r2SCAN gives the vacancy-O pair (V_Al–Oᵢ) in Al₃Pt₂ [P3̄m1] (vacancy on the 2d Al site) (remark: not checked against measurements; a lower pair with a displaced host atom isn't counted; only metastable, as the same atoms are lower as a pair) a formation energy relative to the most stable O site in the extreme Pt-rich limit, where a native defect has zero formation energy of 0.90 eV, a formation energy relative to the most stable O site in the extreme Al-rich limit, where a native defect has zero formation energy of 4.62 eV and a formation energy relative to the most stable O site, at the midpoint of the chemical potential range of 2.45 eV.

PBEsol gives interstitial O next to a vacancy of Al in CuAl2 [I4/mcm] (remark: not checked against measurements) a formation energy relative to the most stable O site in the extreme Cu-rich limit, where a native defect has zero formation energy of 0.91 eV, a formation energy relative to the most stable O site in the extreme Al-rich limit, where a native defect has zero formation energy of 1.36 eV and a formation energy relative to the most stable O site, at the midpoint of the chemical potential range of 1.14 eV.

r2SCAN gives interstitial O next to a vacancy of Sc in Al3Sc [Pm-3m] (remark: not checked against measurements) a formation energy relative to the most stable O site in the extreme Al-rich limit, where a native defect has zero formation energy of 0.00 eV, a formation energy relative to the most stable O site in the extreme Sc-rich limit, where a native defect has zero formation energy of 2.38 eV and a formation energy relative to the most stable O site, at the midpoint of the chemical potential range of 1.08 eV.

PBEsol gives the vacancy-O pair (V_Al–Oᵢ) in Al₃Cu₂ [P3̄m1] (vacancy on the 1a Al site) (remark: not checked against measurements; a lower pair with a displaced host atom isn't counted; only metastable, as the same atoms are lower as a pair) a formation energy relative to the most stable O site in the extreme Cu-rich limit, where a native defect has zero formation energy of 1.36 eV, a formation energy relative to the most stable O site in the extreme Al-rich limit, where a native defect has zero formation energy of 1.83 eV and a formation energy relative to the most stable O site, at the midpoint of the chemical potential range of 1.49 eV.